Simulation summary

Calculations on Li2CdSnTe3Se (Cm) with TASK yield an average electron effective mass of 0.32 mₑ. Calculations on MgSiAsP (I212121) with DFT-LDA yield an average electron effective mass of 0.32 mₑ. Calculations on CsLiSe (P-6m2) with r2SCAN meta-GGA yield an average electron effective mass of 0.33 mₑ. Calculations on Cs3RbAu2As2 (Pm) with r2SCAN+SOC yield an average electron effective mass of 0.43 mₑ. With rVV10, we obtain for CdHg5S4Se2 (P1) an average electron effective mass of 0.65 mₑ. Calculations on Pb3SO4I2 (Amm2) with DFT (PBEsol) (remark: doubtful) yield an average electron effective mass of 0.69 mₑ. With r2SCAN meta-GGA, we obtain for YAuSe2 (R-3m) an average electron effective mass of 0.33 mₑ. With DFT-LDA, we obtain for MgCdSn2P2As2 (P1) an average electron effective mass of 0.05 mₑ.